DFT results

When C$_{12}$H$_{8}$AgF$_{6}$N$_{6}$P (space group P$\bar{1}$) is calculated with r2SCAN+rVV10, the energy above hull is 275 meV/atom, the cohesive energy is 4.97 eV/atom and the density is 2.23 g/cm³.